Simulation summary

compound & space group & case & functional & mean outward NN displacement Δr around the defect [angstrom] & displacement d$_{max}$ of the most displaced host atom [angstrom] \\
\hline
HfTa2Nb5N8 & P1 & neutral N vacancy (site 7 of 8), 32-atom cell & r2SCAN & -0.005 & 0.035 \\
rhombohedral Pd$_6$Ca$_8$Sr & R-3, #148 & neutral Pd vacancy, 30-atom cell & r2SCAN & 0.056 & 0.336 \\
Mg2Pt6B & Fm-3m & neutral Mg vacancy, 36-atom cell & r2SCAN & -0.014 & 0.034 \\
orthorhombic GaBa$_4$O & Pmn2$_1$, #31 & neutral O vacancy, 24-atom cell & r2SCAN & 0.271 & 0.373 \\
Ba6RhPd & C2/m & neutral Pd vacancy, 32-atom cell & r2SCAN & 0.082 & 0.135 \\
orthorhombic Na$_5$RbAs$_2$ & Immm, #71 & neutral Rb vacancy, 32-atom cell & r2SCAN & -0.087 & 0.267 \\
Ba2CaSnTe4 & P2/m & neutral Ca vacancy, 32-atom cell & r2SCAN & 0.104 & 0.173 \\
rhombohedral InY$_2$P & R-3m, #166 & neutral P vacancy, 28-atom cell & r2SCAN & 0.019 & 0.039 \\